DFT results

compound & symmetry & functional & result \\
\hline
Zr$_3$BaN$_4$ & P6$_3$/mmc, No. 194 & r²SCAN & average Bader charge of Ba 1.14 e; average Bader charge of Zr 2.13 e; average Bader charge of N -1.88 e \\
AuMg$_5$ & Cmmm, No. 65 & r²SCAN & average Bader charge of Mg 1.00 e; average Bader charge of Au -4.67 e \\
CdBe$_2$Zr$_2$ & Cmmm, No. 65 & r²SCAN & average Bader charge of Zr 1.24 e; average Bader charge of Cd -1.23 e \\
CaSr$_2$Ge$_2$N$_2$ & P2$_1$/m, No. 11 & r²SCAN & average Bader charge of Sr 1.41 e; average Bader charge of Ca 1.46 e; average Bader charge of Ge -0.33 e; average Bader charge of N -1.81 e \\
RuO2 & P42/mnm & r²SCAN & average Bader charge of Ru 1.89 e; average Bader charge of O -0.94 e \\
Sc4Ni2Zn5 & P2/m & r²SCAN & average Bader charge of Sc 1.48 e; average Bader charge of Ni -1.27 e; average Bader charge of Zn -0.68 e \\
Sn$_2$ZnHf$_6$ & P-62m, No. 189 & r²SCAN & average Bader charge of Hf 0.93 e; average Bader charge of Zn -1.93 e; average Bader charge of Sn -1.81 e \\
OsCuLi$_4$O$_6$ & C2, No. 5 & r2SCAN+U & average Bader charge of Li 0.90 e; average Bader charge of Cu 1.18 e; average Bader charge of Os 2.51 e; average Bader charge of O -1.22 e \\
ScLa$_2$Si$_2$ & Immm, No. 71 & r²SCAN & average Bader charge of La 1.18 e; average Bader charge of Sc 1.04 e; average Bader charge of Si -1.70 e \\
GaV$_3$Nb$_2$ & P6$_3$/mmc, No. 194 & r²SCAN & average Bader charge of Nb 0.46 e; average Bader charge of V 0.04 e; average Bader charge of Ga -1.04 e \\
Bi$_2$IrCa & P4/nmm, No. 129 & r2SCAN+rVV10 & average Bader charge of Ca 1.37 e; average Bader charge of Ir -0.95 e; average Bader charge of Bi -0.21 e \\
PtPdZr$_4$ & Cmmm, No. 65 & r²SCAN & average Bader charge of Pd -1.42 e; average Bader charge of Pt -1.97 e \\
AlRu2O6 & P321 & r²SCAN & average Bader charge of Al 2.59 e; average Bader charge of Ru 2.03 e; average Bader charge of O -1.11 e \\
SnF$_3$ & Fm-3m, No. 225 & r²SCAN & average Bader charge of Sn 2.31 e; average Bader charge of F -0.77 e \\
Pd$_6$CoV$_2$ & Fmmm, No. 69 & r²SCAN & average Bader charge of V 1.21 e; average Bader charge of Co 0.23 e; average Bader charge of Pd -0.44 e \\
GaPd$_2$U & Pnma, No. 62 & r²SCAN & average Bader charge of U 1.53 e; average Bader charge of Pd -0.83 e; average Bader charge of Ga 0.13 e \\
In$_2$Pd$_3$Sr$_2$ & C2/m, No. 12 & r²SCAN & average Bader charge of Sr 1.32 e; average Bader charge of Pd -0.91 e; average Bader charge of In 0.05 e \\
Ca$_5$Ba & Cmmm, No. 65 & r²SCAN & average Bader charge of Ba 0.61 e; average Bader charge of Ca -0.12 e \\
PdBa$_2$Ge$_2$ & C2/m, No. 12 & r²SCAN & average Bader charge of Ba 1.21 e; average Bader charge of Pd -0.80 e; average Bader charge of Ge -0.81 e \\
In$_5$Pd$_2$Mg$_4$ & P2/m, No. 10 & r²SCAN & average Bader charge of Mg 1.55 e; average Bader charge of Pd -1.73 e; average Bader charge of In -0.55 e \\
VGaF$_6$ & R-3, No. 148 & r2SCAN+U & average Bader charge of Ga 2.24 e; average Bader charge of V 2.17 e; average Bader charge of F -0.74 e \\
WCrLaCaO$_6$ & Pc, No. 7 & r2SCAN+U & average Bader charge of Ca 1.61 e; average Bader charge of La 2.13 e; average Bader charge of Cr 1.87 e; average Bader charge of W 2.45 e; average Bader charge of O -1.34 e \\
PbBa$_2$F$_8$ & Cm, No. 8 & r²SCAN & average Bader charge of Ba 1.74 e; average Bader charge of Pb 2.51 e; average Bader charge of F -0.75 e \\
thallium tetrachloroaurate & C2/c, No. 15 & r2SCAN+rVV10 & average Bader charge of Tl 0.79 e; average Bader charge of Au 0.84 e; average Bader charge of Cl -0.41 e \\